We ran GGA-PBEsol on a (111)-oriented cubic Cs2GeI6 surface [#225] (13.1 Å film) and found that its mean nearest-neighbour (NN) spacing is 3.020 Å, its slab thickness between the outermost nuclei is 9.702 Å and its closest atom–atom distance is 2.752 Å.